In3Cr2Hf3 (Immm), collinear AFM, moments changing sign from one (001) plane to the next
functional: DFT-PBEsol
volume: 18.6 Å³/atom

Zn2Cu2Sr3Sb4 (P-3m1)
functional: DFT (r2SCAN)
formation energy: -0.74 eV/atom

Ga2STe2 (Imm2), -0.75% biaxial strain parallel to (100)
functional: DFT (r2SCAN)
computed band gap: 1.83 eV

Cu3Co (P4/nmm)
functional: SevenNet-0 (machine-learned potential)
volume: 11.6 Å³/atom

InPd2Zr2P (I-42d)
functional: DFT (r2SCAN)
remark: doubtful
hole mass (harmonic mean over directions): 0.665 m_e

YMg2SbO6 (R3)
functional: DFT (LDA)
remark: doubtful
hole mass (harmonic mean over directions): 3.314 m_e

SnAgZr (P-62m)
functional: PET-MAD-S 1.6 (machine-learned potential)
remark: without LO-TO splitting
highest zone-center phonon: 179 cm-1

Al7Co5 (Amm2), [100], [010] shear strain component = +1.5%
functional: hybrid DFT (HSE06)
computed band gap: 0.00 eV

Sn3PdNi12 (P4/mmm)
functional: DFT-PBEsol
formation energy: -0.15 eV/atom

AlAg6Zr (P4/mmm)
functional: DFT-PBEsol
lowest optical phonon at the zone centre (negative if imaginary): -51.28 cm⁻¹

Al2In3N4Sb (R3m), under 1.5 GPa
functional: DFT (LDA)
density of states within about 0.2 eV of the Fermi level: 0.166 states/eV per atom

Pd3Fe8Mn (Pmmm)
functional: PBEsol+SOC
magnetic moment: 2.19 μB/atom

Sr2HFBr2 (P-4m2), keeping the Ba2HFBr2 lattice
functional: hybrid DFT (HSE06)
electron effective mass: 0.51 m_e

MoWCd2N4 (P-6m2)
functional: DFT (r2SCAN)
density of states within about 0.2 eV of the Fermi level: 0.104 states/eV per atom

C7H7ClO4 (P-1), +1.5% biaxial strain parallel to (010)
functional: r2SCAN+D3(BJ)
computed band gap: 2.97 eV

Cs2TlAlCl6 (Fm-3m)
functional: DFT (LDA)
volume: 28.3 Å³/atom

VW4Ge3 (I4/mcm)
functional: OFR2
computed band gap: 0.00 eV

ZrAg3KSe2S2 (Cmm2), (001) in-plane biaxial strain of +3%, no out-of-plane cell relaxation
functional: hybrid DFT (HSE06)
mean distance to the nearest neighbour: 2.608 Å
shortest distance from Se to its first shell of neighbours: 2.544 Å
longest distance from Se to its first shell of neighbours: 2.803 Å

Li5La (F-43m)
functional: DFT (r2SCAN)
Poisson's ratio (Hill average): 0.281
longitudinal speed of sound in a polycrystal: 3.759 km/s
transverse speed of sound in a polycrystal: 2.075 km/s
elastic Debye temperature: 239.8 K

fct iron platinum
functional: r2SCAN-L
computed band gap: 0.00 eV

BiPt6Cr (P4/mmm)
functional: MACE-MPA-0 (machine-learned potential)
shear modulus (Hill average): 38.22 GPa
Young's modulus (Hill average): 107.5 GPa
elastic constant C11: 241.1 GPa
elastic constant C12: 165.9 GPa
elastic constant C13: 165.1 GPa
elastic constant C33: 233.8 GPa

W2ScNaO8 (P-3m1), keeping the NaAlW2O8 lattice
functional: DFT-PBEsol
median energy of the optical transitions: 7.583 eV

Ba2TcO4 (I4/mmm)
functional: DFT (r2SCAN)
volume: 15.2 Å³/atom

NiCu4Si2S7 (C2)
functional: DFT-PBEsol
magnetic moment: 0.09 μB/atom